DFT (PBE) gives the (10-10) face of Pt$_{2}$B (No. 194) (7.6 Å film) (remark: doubtful: the cells may differ in a second way, such as a distortion that only some of them made, so their differences needn't come from the stated change) a work function φ of 5.28 eV. r2SCAN meta-GGA predicts that HfSnGe4Si2O16 (Cm) has a formation energy of -2.30 eV per atom. DFT (PBE) predicts that a neutral Ta-site vacancy in NbTaO$_{5}$ (No. 8) (28-atom cell) has a mean radial shift ⟨Δr⟩ of the defect's first neighbours (negative if inward) of 0.028 Å and a largest atomic shift in the host crystal of 0.875 Å. r2SCAN meta-GGA gives InPtLa (No. 189) a formation energy of -1.11 eV per atom.